## Mg1 Rb1 Sb1 (P4/nmm, No. 129)
WC results
mean electron mass: 0.11 m_e